Calculated properties

* BiSc7Al24N32 (Cm, monoclinic), without spin polarization: r2SCANh calculated band-gap energy 1.8 eV
* LiSnSe2 (R-3m, rhombohedral): HSE mass density 5.37 g/cm^3, ΔE vs. competing phases 94 meV/atom
* chalcopyrite AgAlSe2 (I-42d, tetragonal): r2SCAN+rVV10 G 16 GPa, E 44 GPa
* SrNi4O8 (R-3m): r2SCANh calculated smallest direct band-gap energy Eg,dir 1.20 eV, calculated Eg (with SOC) 1.18 eV, mass density 4.56 g/cm^3, ΔE vs. competing phases 37 meV/atom
* weberite-type La3TaO7 (Cmcm), Y on Ta's site: the study of a defect (r2SCAN, against HSE06's band edges) mid-gap defect formation energy in the most favourable chemical-potential limit -0.75 eV
* BaPd4P2 (Cmmm, orthorhombic): r²SCAN formation energy per atom -0.7 eV/atom
* LiCaN (Pnma): HSE net spin moment 0.0 μB/atom
* ZrNi2Al5 (I4/mmm, tetragonal): r²SCAN atomic volume 14 Å³/atom
* chalcopyrite MgSnAs2(110) (I-42d, tetragonal): the study of adsorption in HSE06 (starting from r2SCAN+rVV10's structures) HSE06 ΔE_ads(H) -0.07 eV
* Ba2Ca3Mg2 (I4/mmm): r2SCAN+rVV10 formation energy per atom 0.0 eV/atom
* K2TeSe2 (Cmc21): r2SCAN+rVV10 net spin moment 0.0 μB/atom
* YCu2ScTe4 (P2/m): HSE net spin moment 0.0 μB/atom